Task: estimate the PET-OMAD-S (machine-learned potential) result for V<sub>2</sub>Ag<sub>2</sub>MgBaO<sub>8</sub> [P-3] (+2.25% uniaxial strain parallel to [1-100]).
Answer: energy difference ΔE with respect to the unstrained lattice 1.859 meV per atom and tension-positive uniaxial stress 1.996 GPa

Q: What does r2SCAN+rVV10 give for TiSnO<sub>3</sub> [P2<sub>1</sub>/m] (-2.4% biaxial strain parallel to (010))?
A: The wavenumber of the lowest-lying optical phonon at the Brillouin zone centre (negative if imaginary) is 44.84 cm^-1.

Q: What does GGA-PBEsol give for CuGe<sub>2</sub>As<sub>3</sub> [Cc] (keeping the CuSn<sub>2</sub>As<sub>3</sub> lattice)?
A: The average DOS within approximately ±0.4 eV of the Fermi level is 0.182 states/eV per atom.

Task: estimate the SCAN+rVV10 result for Te<sub>4</sub>AsP<sub>3</sub>Se<sub>2</sub> [Cm].
Answer: electron effective mass 0.14 m₀